Calculated properties

Compound	Space group	Theory	Result
CsAcGeS₄	P2₁/m, monoclinic	r²SCAN+rVV10 shifted to the HSE06 gap	optical absorption edge at 1 μm⁻¹ (direct transitions only) 3.92 eV; calculated E_onset − Eg 0.41 eV; optical absorption edge at 10 μm⁻¹ (direct transitions only) 4.51 eV; α_dir(589 nm) 0.00 per μm; ideal solar cell efficiency for a 0.5 μm thick absorber with direct absorption only 0.2 %
Ti4FeRh	P4/mmm	r²SCAN	magnetization 0.024 T; spin polarization P at the Fermi energy -12 %
KAg₃Mg₄F₁₂	Im3̄, cubic	r²SCAN shifted to the HSE06 gap	n∞ 1.53; electronic dielectric constant 2.33; optical constant n at 589 nm 1.54; Abbe number Vd 73; optical absorption edge at 1 μm⁻¹ (direct transitions only) 5.49 eV; calculated E_onset − Eg 0.90 eV
MgCrV(PO₄)₂F₂	P1, triclinic	r²SCAN+U	hole mass 5° off [111] 31 mₑ; hole mass 12° off [111̄] 41 mₑ
Tl₂FeSbF₆	P2₁/m, monoclinic	r²SCAN+U+rVV10	V/N 17.3 A^3/atom
C₄H₆F₄O₂	P2₁/c, monoclinic	r²SCAN+rVV10	enthalpy of formation -0.95 eV per atom
Ag₅Au₆Al	Cmmm, orthorhombic	r²SCAN	Fermi-level DOS including spin-orbit effects 0.29 per eV per atom
Rb₄CdBr₆	R3̄c, rhombohedral	r²SCAN+rVV10 shifted to the HSE06 gap	ordinary index no at 589 nm (E ⊥ c) 1.75; refractive index for 589 nm light polarised parallel to the c-axis 1.76
La₂Rh₃PtSi₄	P4̄m2, tetragonal	r²SCAN	real relative permittivity (n² − k²) at 633 nm -1.9; optical dielectric constant (imaginary part, 633 nm) 13
Tm₅Pt₄	Pnma, orthorhombic	r²SCAN	mean Bader effective charge QB of Tm 1.62 e; mean Bader effective charge QB of Pt -2.02 e
LiPb₂OsO₆	I4/m, tetragonal	r²SCAN	enthalpy of formation -1.36 eV per atom
Mg₄Ni₂Ga₃	C2/m, monoclinic	r²SCAN	first-neighbor distance r(Ni–Ga) 2.45 Å; first-neighbor distance r(Mg–Ni) 2.60 Å